Calculations on the Ba-Zn compound Ba₃Zn₅ [P6₃/mmc] with r2SCAN yield a wavelength (dip in reflectance) of 490 nm and a reflectance (dip in reflectance) of 36 %.
Calculations on Sc₆AuC₄ (scandium gold carbide) [Cmcm] with r2SCAN yield a mean Bader charge (Sc) of 1.69 e, a mean Bader charge (Au) of -1.56 e and a mean Bader charge (C) of -2.15 e.
Calculations on Ba₂SiP₄-oP56 with r2SCAN+rVV10 yield an electron density of states mass of 2.0 m_e, an effective density of conduction states at 300 K of 7.1e+19 per cm³, a distance to the next conduction band of 0.00 eV, a hole mass of 1.3 m_e, a hole density of states mass of 2.2 m_e and an effective density of valence states at 300 K of 8e+19 per cm³.
With r2SCAN, we obtain for GdB4 [P4/mbm] a magnetic moment of 0.00 μB/atom.
With r2SCAN, we obtain for the Ni-Ir compound NiIr₂ [P3̄m1] a mean Bader charge (Ni) of 0.29 e and a mean Bader charge (Ir) of -0.15 e.
With r2SCAN, we obtain for SrBaNF [R3m] a distance to the next valence band of 0.03 eV.
Calculations on SrSnF6 [P312] with r2SCAN shifted to the HSE06 gap yield a refractive index at long wavelengths of 1.40, an electronic permittivity of 1.96, a refractive index at 589 nm of 1.41, a birefringence at long wavelengths of 0.010, a birefringence at 589 nm of 0.010 and a Abbe number of 93.
With r2SCAN, we obtain for Ba₂AgInO₄ (barium silver indium oxide) [P4/mmm] an electrons per atom (filled shells, In 5p) of 0.7, a band centre from the valence band top (filled shells, In 5p) of -3.58 eV, an electrons per atom (filled shells, O 2p) of 5.2 and a band centre from the valence band top (filled shells, O 2p) of -1.98 eV.
With r2SCAN, we obtain for the 193Ir Mössbauer resonance in Sc₂IrAgC (scandium iridium silver carbide) [P4/mmm] an isomer shift against Ir metal (Ir) of 1.24 mm/s.
With r2SCAN shifted to the HSE06 gap, we obtain for Gd₄Si₃S₁₂ [P2₁/c] a refractive index at long wavelengths of 2.29, an electronic permittivity of 5.25, a refractive index at 589 nm of 2.38, a birefringence at long wavelengths of 0.026, a birefringence at 589 nm of 0.032 and a Abbe number of 19.
Calculations on the Ag-Al compound AgAl₂ [Pmmn] with r2SCAN yield a field gradient Vzz (Ag) of 1.05 ×10²¹ V/m² and a field gradient's asymmetry (Ag) of 0.81.
With r2SCAN, we obtain for Mo₂K₃O₇Br [P6₃/mmc] an electron density of states mass of 12 m_e, an effective density of conduction states at 300 K of 1.1e+21 per cm³, a distance to the next conduction band of 0.00 eV, a hole mass of 24 m_e, a hole density of states mass of 20 m_e and an effective density of valence states at 300 K of 2.3e+21 per cm³.
With r2SCAN, we obtain for the Zr-Ru-Sn compound ZrRuSn [P6̄2m] an electrons per atom (filled shells, Sn 5p) of 2.8 and a band centre from the Fermi level (filled shells, Sn 5p) of -3.36 eV.
With r2SCAN, we obtain for Sc₂Pt₁₂Ge₇ (scandium platinum germanide) [P6̄] a nearest neighbours (Pt–Ge) of 2.39 Å and a nearest neighbours (Sc–Pt) of 3.01 Å.
Calculations on the La-Rh-Pd-In compound La₂Rh₃PdIn₂ [P3m1] with r2SCAN yield an absorption of a small sphere in water (400 to 700 nm) of 18 μm²/μm³ and an absorption of a small sphere in water (700 to 1350 nm) of 6.0 μm²/μm³.
With r2SCAN, we obtain for the Y-Al-Sn compound YAl₂Sn₂ [Cmcm] a nearest neighbours (Al–Al) of 2.72 Å, a nearest neighbours (Al–Sn) of 2.97 Å, a nearest neighbours (Sn–Sn) of 3.10 Å and a nearest neighbours (Y–Sn) of 3.12 Å.